Simulation summary

TeSePtS6 (No. 8) by r2SCAN+D3(BJ) => average bond length from Te to its 6 closest atoms 2.675 angstrom, average bond length from Se to its 6 closest atoms 2.548 angstrom
orthorhombic nickel monogermanide, -0.8% isotropic strain within the (010) plane by vdW-DF2 => density of states within about 0.2 eV of the Fermi energy 0.326 states/eV per atom
In5PAs2Sb2 (No. 44) by DFT (LDA) (remark: doubtful: it includes the strain energy of another functional's geometry) => formation energy per atom -0.1 eV per atom
BaIr (No. 194) by PET-OMAD-S (machine-learned potential) => formation energy per atom -0.1 eV per atom
sodium metaborate (No. 36) by PET-OMat-S+D3(BJ) (machine-learned potential) (remark: doubtful: it relaxed to a cell whose proportions differ from the given one's by over 8%) => lowest zone-center optical phonon frequency (negative if imaginary) 18.52 cm-1
Ag2CuIn (No. 44) by PET-OMat-S (machine-learned potential) (remark: doubtful) => B_0 86 GPa
RuPt2 (P-3m1) by DFT-PBEsol => lowest zone-center optical phonon frequency (negative if imaginary) 78.76 cm-1, phonon-limited basal-plane resistivity at room temperature 9.585 micro-ohm cm, phonon contribution to the c-axis resistivity at room temperature 13.01 micro-ohm cm, dimensionless electron–phonon coupling λ_el-ph 0.524, electronic mean free path ℓ at room temperature 5.547 nm
Sc2InAlN4 (R-3m) by DFT-PBEsol (remark: without LO-TO splitting) => highest phonon wavenumber at q = 0 (without LO–TO splitting) 675 cm-1
ordered Pb2Ge1.5Si1.5 (No. 44), with the lattice vectors of Sn4Ge3Si3 by DFT (r2SCAN) => mean nearest-neighbor separation 2.535 angstrom, average Pb-site bond length (4 nearest neighbors) 2.684 angstrom
RhAsTe (Pmn21) by DFT (r2SCAN) => mass per unit volume 8.216 g cm⁻³, mean nearest-neighbor separation 2.527 angstrom, lattice parameter along the a axis 3.908 angstrom, unit-cell edge length b 5.081 angstrom, length of lattice vector c 6.218 angstrom, average Rh-site bond length (6 nearest neighbors) 2.567 angstrom; vs observed: RhAsTe (pyrite-type derivative): density 8.66 g/cm³ (298 K, X-ray density)
cobalt monosilicide (No. 194) by DFT-PBEsol => density of states within about 0.2 eV of the Fermi energy 0.490 states/eV per atom, average v_F 5.412 10⁵ m/s, modulus of rigidity (Hill average) 46.88 GPa, Hill Young's modulus E_H 130.4 GPa, total energy with respect to the P213 structure 279.9 meV atom⁻¹, polycrystalline Poisson's ratio ν (Hill average) 0.391
YBiO2Se (No. 107) by hybrid DFT (HSE06) => calculated E_g 2.3 eV